Calculated properties

Compound, Space group, Functional, DOS(EF) [per eV per atom]
FeRh2Cu, Fm-3m, r2SCAN, 0.74
C40 tantalum digermanide, -, r2SCAN, 0.39
NaCaNi, P-3m1, r2SCAN, 0.51
Mg8Pd2Sn, C2/m, r2SCAN, 0.32
Fe3PtAs8, P2/m, r2SCAN, 0.18
MgHfRh2Ga2, P-3m1, r2SCAN, 0.53
ZrCu5Al7, Imm2, r2SCAN, 0.22
CrMn2B6, Immm, r2SCAN, 0.11
full-Heusler Ru2TaGa, -, r2SCAN, 0.016
Pb2MnReO6, C2/m, r2SCAN+U, 0.25
Sr3Mg7In4, C2/m, r2SCAN, 0.45
Ba2Cu2Al, Immm, r2SCAN, 0.79
PdAu, Pmma, r2SCAN, 0.56
Pd3SnO6, Cmmm, r2SCAN, 0.35
Y3Ir2Ge4, C2/m, r2SCAN, 0.25
Hf6CuSn2, P-62m, r2SCAN, 0.70